Calculated properties

formula; space group; case; theory; remark; result
Ga8PdPt3; Pm-3m; -; PBEsol; doubtful; D(E) averaged from about 0.4 eV below to about 0.4 eV above E_F 0.368 states/eV per atom
AuGa12PtSr2; I4/mmm; +1% biaxial strain in the (100) plane; PBEsol; -; "D(E) averaged from about 0.4 eV below to about 0.4 eV above E_F 0.283 states/eV per atom; strain energy 1.295 meV atom⁻¹; avg. in-plane stress (+ = tension) 1.098 GPa"